Simulation summary

| formula | space group | case | theory | remark | result |
|---|---|---|---|---|---|
| tetragonal ordered Ga0.5Al0.5Sb | P-4m2 | N at the Sb position (N_{Sb}), an ordered alloy | r2SCAN+rVV10 | - | unpaired electron number in the q = 0 state 0.0; unpaired electron number in the q = -1 state 1; unpaired electron number in the q = -2 state 0.0; μ_N in the PAW sphere at defect charge state q = -1 0.06 μB |
| 3R-MoS2 | R3m | Ir on Mo's site | r2SCAN+rVV10 | the spin is unsure | unpaired electron number in the q = +1 state 0.0; unpaired electron number in the q = 0 state 1; μ_Ir in the PAW sphere at defect charge state q = 0 0.17 μB |
| monoclinic ordered Ga0.125Al0.875N | Cm | Ce at the Al position (Ce_{Al}), an ordered alloy, on the 4b site with 4 N neighbours at a mean 1.89 Å | r²SCAN | the spin is unsure | unpaired electron number in the q = +1 state 0.0; unpaired electron number in the q = 0 state 1; unpaired electron number in the q = -1 state 2; μ_Ce in the PAW sphere at defect charge state q = 0 0.85 μB; μ_Ce in the PAW sphere at defect charge state q = -1 1.22 μB |
| luzonite Ga3AlAs4 | P-43m | Sr on Ga's site, an ordered alloy | r²SCAN | - | unpaired electron number in the q = 0 state 1; unpaired electron number in the q = -1 state 0.0 |
| zinc-blende CdTe | - | Cr at the Cd position (Cr_{Cd}) | r2SCAN+rVV10 | - | unpaired electron number in the q = +1 state 3; unpaired electron number in the q = 0 state 4; unpaired electron number in the q = -1 state 5; μ_Cr in the PAW sphere at defect charge state q = +1 3.19 μB; μ_Cr in the PAW sphere at defect charge state q = 0 3.45 μB; μ_Cr in the PAW sphere at defect charge state q = -1 3.72 μB |
| tetragonal ordered In0.5Al0.5P | P-4m2 | Pd at the In position (Pd_{In}) | r²SCAN | the spin is unsure | unpaired electron number in the q = +1 state 0.0; unpaired electron number in the q = 0 state 1; unpaired electron number in the q = -2 state 1; μ_Pd in the PAW sphere at defect charge state q = 0 0.27 μB; μ_Pd in the PAW sphere at defect charge state q = -2 0.37 μB |
| tetragonal O3PbTi | - | Sc at the Ti position (Sc_{Ti}) | r²SCAN | - | unpaired electron number in the q = 0 state 1; unpaired electron number in the q = -1 state 0.0 |
| Si2CN4 | Aea2 | Cu on Si's site | r²SCAN | the spin is unsure | unpaired electron number in the q = +2 state 1; unpaired electron number in the q = +1 state 0.0; unpaired electron number in the q = 0 state 3; unpaired electron number in the q = -1 state 2; unpaired electron number in the q = -2 state 1; unpaired electron number in the q = -3 state 0.0 |
| FeSi-type RuSi | - | interstitial Li (Li_{i}) | r²SCAN | a lower state may be missing | unpaired electron number in the q = +1 state 0.0; unpaired electron number in the q = 0 state 1; μ_Li in the PAW sphere at defect charge state q = 0 0.00 μB |
| cubic CeO2 | - | Pt at the Ce position (Pt_{Ce}) | r²SCAN | the spin is unsure | unpaired electron number in the q = +6 state 2; unpaired electron number in the q = +3 state 1; unpaired electron number in the q = +2 state 0.0; unpaired electron number in the q = 0 state 0.0; unpaired electron number in the q = -2 state 0.0; μ_Pt in the PAW sphere at defect charge state q = +6 0.57 μB |
| α-Bi2Te3 | - | Mo at the Bi position (Mo_{Bi}) | r2SCAN+rVV10 | the spin is unsure | unpaired electron number in the q = 0 state 3; μ_Mo in the PAW sphere at defect charge state q = 0 2.52 μB |
| MgZnSe2 | P-4m2 | Ge on Mg's site, an ordered alloy | r2SCAN+rVV10 | - | unpaired electron number in the q = +2 state 0.0; unpaired electron number in the q = +1 state 1; unpaired electron number in the q = 0 state 0.0; μ_Ge in the PAW sphere at defect charge state q = +1 0.17 μB |
| cubic ordered Ga0.25Al0.75P | P-43m | O at the P position (O_{P}), an ordered alloy | r²SCAN | - | unpaired electron number in the q = +1 state 0.0; unpaired electron number in the q = 0 state 1; unpaired electron number in the q = -1 state 0.0 |
| zircon-type O4SiZr | - | interstitial Zn (Zn_{i}) | r²SCAN | the spin is unsure; a lower state may be missing | unpaired electron number in the q = +2 state 0.0; unpaired electron number in the q = +1 state 1; unpaired electron number in the q = 0 state 0.0; μ_Zn in the PAW sphere at defect charge state q = +1 0.13 μB |
| c-In2O3 | - | N at the O position (N_{O}) | r²SCAN | the spin is unsure | unpaired electron number in the q = +5 state 0.0 |
| zinc-blende AlSb | - | Re at the Al position (Re_{Al}) | r2SCAN+rVV10 | the spin is unsure | unpaired electron number in the q = +2 state 2; unpaired electron number in the q = 0 state 0.0; unpaired electron number in the q = -1 state 1; μ_Re in the PAW sphere at defect charge state q = +2 1.65 μB; μ_Re in the PAW sphere at defect charge state q = -1 0.56 μB |
| cubic ordered Mg0.125Zn0.875Se | F-43m | Bi at the Mg position (Bi_{Mg}), an ordered alloy | r²SCAN | - | unpaired electron number in the q = +1 state 0.0; unpaired electron number in the q = 0 state 1 |
| cubic SrTiO3 | Pm-3m | Nb on Sr's site | r²SCAN | the spin is unsure | unpaired electron number in the q = +3 state 0.0; unpaired electron number in the q = +2 state 1; μ_Nb in the PAW sphere at defect charge state q = +2 0.73 μB |
| MgAl2O4 spinel | Fd-3m | interstitial Au | r²SCAN | the spin is unsure; a lower state may be missing | unpaired electron number in the q = +5 state 0.0; unpaired electron number in the q = +4 state 1; unpaired electron number in the q = +3 state 0.0; unpaired electron number in the q = +2 state 1; unpaired electron number in the q = +1 state 0.0; unpaired electron number in the q = -1 state 0.0 |
| InAl3P4 | P-43m | W on Al's site, an ordered alloy | r²SCAN | the spin is unsure | unpaired electron number in the q = +2 state 1; unpaired electron number in the q = +1 state 2; μ_W in the PAW sphere at defect charge state q = +2 0.84 μB; μ_W in the PAW sphere at defect charge state q = +1 1.50 μB |
| cubic ordered Ga0.875Al0.125As | F-43m | Pt at the Ga position (Pt_{Ga}), an ordered alloy, on the 4a site with 4 As neighbours at a mean 2.46 Å | r²SCAN | the spin is unsure | unpaired electron number in the q = 0 state 1; unpaired electron number in the q = -1 state 2; unpaired electron number in the q = -2 state 1; μ_Pt in the PAW sphere at defect charge state q = 0 0.28 μB; μ_Pt in the PAW sphere at defect charge state q = -1 0.60 μB; μ_Pt in the PAW sphere at defect charge state q = -2 0.33 μB |
| 2H-MoSe2 | P63/mmc | interstitial C (C_{i}) | r2SCAN+rVV10 | the spin is unsure; a lower state may be missing | unpaired electron number in the q = +1 state 1; μ_C in the PAW sphere at defect charge state q = +1 0.02 μB |
| rutile GeO2 | - | Pd at the Ge position (Pd_{Ge}) | r²SCAN | the spin is unsure | unpaired electron number in the q = 0 state 0.0; unpaired electron number in the q = -1 state 1; μ_Pd in the PAW sphere at defect charge state q = -1 0.64 μB |
| cubic ordered In0.75Al0.25As | P-43m | Mn at the In position (Mn_{In}), an ordered alloy | r2SCAN+rVV10 | - | unpaired electron number in the q = 0 state 4; unpaired electron number in the q = -1 state 5; μ_Mn in the PAW sphere at defect charge state q = 0 3.97 μB; μ_Mn in the PAW sphere at defect charge state q = -1 4.25 μB |